orthorhombic ZrZn2Cu4GeS8 (Amm2) | PET-MAD-S 1.6 (machine-learned potential) | shear modulus (Hill average) 24.82 GPa | Young's modulus (Hill average) 67.30 GPa | highest zone-centre vibration of the computed cell 385.5 cm⁻¹ | energy of mixing from Cu2ZnZrS4 and Cu2ZnGeS4 in the I-42m structure 3.270 meV/atom
tetragonal ordered Mg0.5Zn0.5O (P4/mmm) | DFT (PBE) | volume 9.9 Å³ per atom
cubic Sc4CN3 (Pm-3m) | DFT (PBEsol) | longitudinal speed of sound in a polycrystal 9.556 km/s | transverse speed of sound in a polycrystal 5.755 km/s | elastic Debye temperature 839.7 K
zeta-Nb4C3(11-20) slab, 6.2 Å film | r2SCAN meta-GGA | calculated band gap 0.00 eV